Calculated properties

PBEsol (partly with r2SCAN force constants) + T-matrix and Boltzmann transport predicts that a Ca dopant on a C site in 4H-SiC [P6$_3$mc] (4H polytype, hexagonal (h) C site, charge +3, 1 unpaired electron, Ca relaxed off the site, no free-carrier scattering, 1e20 defects/cm³, averaged over directions) (remark: the same calculation in r2SCAN missed its lab check on dopants that give free carriers; the defect's scattering is probably a little low; leaves out scattering by the defect's spin or reorientation; may not be converged in the phonon mesh; rough, as its electronic state depends on the k-points) has a κ$_L$ (300 K, defect IFC perturbation only) of 138 W/(m·K).
r²SCAN gives MgZnO$_2$ (Pmc2₁) with 6.25% Al substitution for Mg (1.3×10²¹ cm⁻³) (ordered alloy, periodic array of neutral dopants, at the undoped r2SCAN lattice, no spin-orbit coupling) (remark: the same calculation in HSE06 missed its lab check) a computed carrier-induced bandgap shift at matched electron density (undoped host, uniform neutralising background) of -0.030 eV, a blue shift of the absorption edge of the undoped host at the same electron concentration in jellium of 1.085 eV, an optical effective mass m*$_{opt}$ of the dopant-free host with as many extra electrons and a uniform neutralizing background of 0.505 m_e and a bare plasma energy of the jellium-doped host at the same electron density of 1.90 eV.
ωB97M-V//ωB97X-D3(BJ) predicts that the gas-phase ion-pair formation e⁻ + MoCl5(thf) → MoCl4(thf)⁺ + Cl⁻ + e⁻ (thf: tetrahydrofuran) (remark: not checked against measurements) has a thermodynamic threshold (T = 0 K) of 6.22 eV.
BEEF-vdW on rev-vdW-DF2 geometries predicts that an ordered monolayer of the phosphonic acid C11H23O3P (R-PO(OH)2 → RPO3H* + H*, R = undec-10-enyl, H* on a surface anion) on unmodified WO$_3$(001) in the monoclinic phase (1.84 molecules per nm², 1 per cell) (remark: this kind of calculation missed its lab check; such changes were mostly too negative; protons moved, so the layer isn't quite the equation's product) has a change in work function after coating, taken as the vacuum-level step with band bending neglected of -1.00 eV.
RPBE-D3//r2SCAN+rVV10 predicts that EtOH adsorbed on GaN(10-10), with one OH on each top Ga and one H on each top N (coverage 1.01 per nm², intact) (remark: not checked against measurements) has an adsorption energy E$_{ads}$ (negative = exothermic) of -0.66 eV.
r²SCAN gives a Zn atom (neighbours O at 1.92, 1.94, 2.00 and 2.03 Å; nearest metal Zn at 3.05 Å) in a-In–Ga–Zn–O with cation ratio In:Ga:Zn = 5:1:6 (defect-free, quenched sample 5) (remark: not checked against measurements; a learned potential made the glass) an initial-state ΔBE(Zn 1s) vs. the Zn mean in the defect-free film of -0.37 eV.
r²SCAN gives Si DB with Si_2O backbonding near the HfO$_2$/Si(001) interface (0.6 Å into the Si from interface 2, the lower (001) face of Si against HfO2, total charge 0, reaction: among the atoms of Si• + HF, a step that breaks Hf-F and O-Hf and forms Si-F) (remark: one path at one site in one model; a more direct path may be much lower; the reactants have a lower arrangement; not checked against measurements) an energy barrier from the initial state to the transition state of 0.53 eV.
RPBE//rev-vdW-DF2 predicts that the F-precovered (16.9 atoms/nm²) Si termination of tetragonal MoSi$_2$(112) with one Cl adatom added (1.24 nm² cell) (remark: the same calculation in rev-vdW-DF2 missed its lab check on clean surfaces; the surface itself rearranges; the layer rearranges into a higher form than its reference, and a lower one may exist; the layer has a lower arrangement that the search missed; may include a further rebuilding of the surface) has an E$_{ads}$ (negative if bound) of -1.60 eV and a change in adsorption energy relative to the clean surface (positive = weaker binding) of 1.85 eV.
scalar-relativistic CCSD(T) predicts that an isolated V⁰–Co⁰ atom pair (lowest electronic state found, head-on collision, by centre-of-mass energy) (remark: not checked against measurements) has a r$_{min}$(E = 100 eV) of 0.891 angstrom, a r$_{min}$(E = 300 eV) of 0.694 angstrom and a r$_{min}$(E = 1000 eV) of 0.511 angstrom.
r²SCAN gives Cl_i near the SiO$_2$/Si$_3$N$_4$ interface (2.5 Å into the amorphous SiO2 from interface 2, bonded to 1 N at charge +1, bonded to 1 Si at charge -1) (remark: one site in one model; its depth differs with its charge; the same calculation in HSE06 missed its lab check) an effective correlation energy U_eff at charge state 0 of 1.04 eV.
optB88-vdW//rev-vdW-DF2 predicts that the reaction N2O* → NO* + N* on Mo(110) precovered with 4.5 N(CH3)2 per nm² (1.12 nm² cell) (remark: the same calculation in rev-vdW-DF2 missed its lab check on clean surfaces' barriers; the layer rearranges into a higher form than its reference, and a lower one may exist; no saddle, as the path falls straight to the products) has an energy of the highest point on the proposed reaction path with respect to the isolated adsorbed products of 2.53 eV.
r2SCAN+rVV10 gives a Cl atom (in BCl2; bonded to B, and to Co of the surface; one of 2 alike) of the adsorbed product of the step BCl3 → BCl2* + Cl* on bare Co(0001) (coverage 1.19 per nm²) (remark: the product may have lower forms) a d(Cl–B) of 1.83 angstrom, a Cl–Co bond length to the surface of 2.55 angstrom and a height relative to the topmost heavy atom of the surface before adsorption of 2.6 angstrom.